(01-2)-oriented AsGe4P15Si4Zn8 surface in #1 / DFT (r2SCAN) / γ_surf 0.92 J m-2
(120)-oriented wurtzite-stannite Cu2HgS4Si surface / DFT (r2SCAN) / γ_surf 0.25 J m-2
(112)-oriented PdPrSb2 surface in #129 / DFT (r2SCAN) / γ_surf 0.84 J m-2
(11-20)-oriented Bi6O12V surface in #148 / DFT (r2SCAN) (remark: perhaps lowered by a distortion) / γ_surf 0.15 J m-2
(11-22)-oriented germanium ditelluride surface in #164 / r2SCAN+rVV10 (remark: perhaps lowered by a distortion) / γ_surf 0.34 J m-2
(311)-oriented Nb5Ta2W5 surface in #12 / DFT (r2SCAN) / γ_surf 2.78 J m-2
(10-17)-oriented CaGdO2 surface in #166 / DFT (r2SCAN) / γ_surf 0.82 J m-2
Mn6Fe7 in R-3m, (0001) surface / DFT (r2SCAN) / γ_surf 2.11 J m-2
(001)-oriented low-temperature trivanadium pentoxide surface / DFT (r2SCAN) / γ_surf 1.19 J m-2
(201)-oriented CuSb2Y surface in #129 / DFT (r2SCAN) (remark: perhaps lowered by a distortion) / γ_surf 0.83 J m-2
(210)-oriented Al4LaMg8 surface in #139 / DFT (r2SCAN) / γ_surf 0.82 J m-2
(100)-oriented zircon-type lutetium vanadate surface in #141 / DFT (r2SCAN) / γ_surf 0.68 J m-2
(-111)-oriented CaCr8O32Sr7 surface in #1, spin polarisation off / DFT (r2SCAN) / γ_surf 0.37 J m-2
(11-1)-oriented Ag2Se3Sn surface in #9 / r2SCAN+rVV10 (remark: perhaps lowered by a distortion) / γ_surf 0.44 J m-2
(311)-oriented CdS4Sr3 surface in #215 / DFT (r2SCAN) / γ_surf 0.54 J m-2
(010)-oriented Cu2MgS3SeSi surface in #31 / DFT (r2SCAN) / γ_surf 0.27 J m-2
Hf2Fe3Si in P63/mmc, (11-21) surface / DFT (r2SCAN) / γ_surf 2.62 J m-2
Zr4PdGa in P4/mcc, (100) surface / DFT (r2SCAN) / γ_surf 1.84 J m-2
(102)-oriented AlCo2Ga surface in #123 / DFT (r2SCAN) / γ_surf 2.00 J m-2
In5Sn2Bi5 in C2/m, (10-1) surface / RPBE / γ_surf 0.17 J m-2
Y2Si in Cmcm, (132) surface / DFT (PBEsol) / γ_surf 1.18 J m-2
(211)-oriented NdO3V surface in #62 / r2SCAN+U+rVV10 / γ_surf 1.68 J m-2
(10-1)-oriented bismuth(III) azide surface in #2 / r2SCAN+rVV10 / γ_surf 0.36 J m-2
(0001)-oriented B36RhSc8Ti9 surface in #166 / DFT (r2SCAN) / γ_surf 3.23 J m-2